Computed values

When BiAlSiS4 [Ccce] is calculated with r²SCAN, the bulk modulus is 18 GPa.